Formula & Symmetry & Method & Reflectance trough wavelength [nm] & Reflectance at the dip minimum [%] \\
\hline
ordered LaNi2Sb0.5P1.5 & P-4m2 & r2SCAN meta-GGA & 400 & 37 \\
Sc3Pd4In & R-3m & r2SCAN meta-GGA & 450 & 27 \\
BaSrPd2As4 & Amm2 & r2SCAN meta-GGA & 440 & 32 \\
PtIrTe3 & R-3m & r2SCAN+rVV10 & 700 & 49 \\
ordered TiGe1.5Si0.5 & C222_1 & r2SCAN meta-GGA & 540 & 50 \\
YMoGe3 & P6_3/mmc & r2SCAN meta-GGA & 690 & 46 \\
LaBiSb & Cmce & r2SCAN+rVV10 & 520 & 41 \\
Sc4Co2CuZn & R-3m & r2SCAN meta-GGA & 420 & 36 \\
SrY2Ir2 & I4/mmm & r2SCAN meta-GGA & 460 & 41 \\
Ca2Ni3AgSb4 & P-4m2 & r2SCAN meta-GGA & 550 & 29 \\
Nd2AuP2O & C2/m & r2SCAN meta-GGA & 620 & 35 \\
Sc3S4 & I4/mmm & r2SCAN meta-GGA & 730 & 11 \\
Ca5AuIn4 & P4/mmm & r2SCAN meta-GGA & 510 & 51 \\
Cs3Sr(BO3)2 & P-3m1 & r2SCAN meta-GGA & 730 & 2 \\
HfPtGa & P-62m & r2SCAN meta-GGA & 670 & 48 \\
Cu2MgMnS4 & I-42m & r2SCAN meta-GGA & 660 & 4 \\
La2SbO & P4/nmm & r2SCAN+rVV10 & 720 & 21 \\
TiNb3Ga4 & Pmn2_1 & r2SCAN meta-GGA & 390 & 48 \\
TlMnSeF2 & P4/mmm & r2SCAN meta-GGA & 680 & 27 \\
BaPdSn2 & R-3m & r2SCAN meta-GGA & 500 & 39 \\
Sr2MgPd3Sb4 & P-4m2 & r2SCAN meta-GGA & 560 & 27 \\
InSb2Se3 & P-3m1 & r2SCAN+rVV10 & 530 & 43 \\
ZrCoRhAl & F-43m & r2SCAN meta-GGA & 390 & 44 \\
Ba6Ni25S27 & Pm-3m & r2SCAN meta-GGA & 400 & 15 \\
SnTa3S8 & P6_3mc & r2SCAN meta-GGA & 540 & 30 \\
Hf4Rh5In & P4/mmm & r2SCAN meta-GGA & 410 & 38 \\
Sr6RhPt2 & P-31m & r2SCAN meta-GGA & 420 & 33 \\
AgCu2SbTe4 & I-42m & r2SCAN+rVV10 & 430 & 32 \\
TiIr2Zn & Fm-3m & r2SCAN meta-GGA & 470 & 43 \\
YAg2SnCl8 & P2/m & r2SCAN+rVV10 & 660 & 7 \\
OsAl & Pm-3m & r2SCAN meta-GGA & 480 & 12 \\
GdMg & P4/mmm & r2SCAN meta-GGA & 540 & 44 \\